crystal	space group	system	functional	remark	result
the reaction Al(CH3)2Cl* → Al(CH3)2* + Cl* on Al-terminated Al3Ta(110) precovered with 15.1 F per nm²	-	1.4 nm² cell	optB88-vdW//rev-vdW-DF2	the same calculation in rev-vdW-DF2 missed its lab check on clean surfaces' barriers; the surface itself rearranges; the layer rearranges into a lower form than its reference; the layer has a lower arrangement that the search missed; counts from the reactant's rearranged layer; the search may have missed a lower arrangement of the layer; may include a further rebuilding of the surface	activation barrier relative to the adsorbed reactant 0.04 eV
amorphous Ga-Zn mixed oxide with a molar Ga-to-Zn ratio of 1:5	-	O atom (bonded to 4 Zn; 2.90 Å from the defect) at interstitial H (charge -1; as a hydroxyl; nearest metals Zn at 2.4 Å, Zn at 2.5 Å, Zn at 2.6 Å, Zn at 2.6 Å and Zn at 2.8 Å)	LAK on r²SCAN geometries	such values missed their lab check; a learned potential made the glass; it may ionize in a larger cell; metals trap two of the electrons, and in HSE06 such forms are almost never as stable as charge +1; includes a lasting rearrangement of the glass	¹⁷O quadrupolar coupling constant C_Q -1.38 MHz
RuCl4 + SiH2Cl2 → RuHCl3 + SiHCl3 (gas-phase ligand exchange)	-	-	PW6B95-D3(BJ)//ωB97X-D3(BJ)	not checked against measurements; a ground state's spin is unsure	ΔH‡(298 K) relative to separated reactants on the singlet surface 56.0 kJ mol⁻¹
ordered Hf0.5Zr0.5O2	Pc	complex formed by a gallium-on-hafnium substitution and an oxygen-site vacancy, 2Hf+1Zr-coordinated O site (mean 2.11 Å), net spin polarization 1 μB in the -2 charge state and 0 μB in the -3 charge state	r²SCAN + one-dimensional multiphonon theory with HSE06 coupling	it has rearranged away from the named sites; such values missed their lab check badly, and real capture can be far faster	electron capture cross-section σn at room temperature via direct multiphonon emission, defect charge q = -2 before capture 1.7e-21 cm²